Computed values

compound & case & method & remark & potential energy with respect to the substrate at rest and the projectile at infinite separation [eV] \\
\hline
low-quartz SiO2(0001) with 2.8 HCl per nm² in addition to 9.7 geminal silanols per nm² & one impact of a neutral 50 eV Ar atom, incident along the normal, on a line that passes 1.88 Å from Cl 2.1 Å above the top and 0.48 Å from H 0.6 Å above the top, slab at 0 K, at the moment of the greatest force on the projectile & RPBE on r²SCAN geometries & not checked against measurements; one trajectory, not a mean & 15.43 \\
Br-terminated Si(100)-(2×1) (one Br per dimer atom) & one impact of a neutral 50 eV Ar atom, normal incidence, b(Br) = 0.93 Å and b(Si) = 0.70 Å, with Br 2.1 Å above the top and Si at it, Ts = 0 K, taken at maximum projectile force & PBEsol on r²SCAN geometries & not checked against measurements; one trajectory, not a mean & 21.35 \\
(0001) surface of β-Si3N4 bearing 6.0 OH and 6.0 NH per nm² & one impact of a neutral 50 eV Ar atom, incident along the normal, on a line that passes 1.51 Å from H 1.1 Å above the top and 0.44 Å from H 0.5 Å above the top, slab at 0 K, at the moment of the greatest force on the projectile & RPBE on r²SCAN geometries & not checked against measurements; one trajectory, not a mean & 15.83 \\
hydroxylated monoclinic HfO2(001), with 7.6 bridging OH per nm², after adding 7.6 HF per nm² & one impact of a neutral 25 eV Ar atom, along the normal, straight-in line passing 1.80 Å from H (z = +0.1 Å) and 0.96 Å from F (z = −0.9 Å), z from the top, slab at 0 K, when the projectile feels its largest force & RPBE on r²SCAN geometries & not checked against measurements; one trajectory, not a mean & 9.89 \\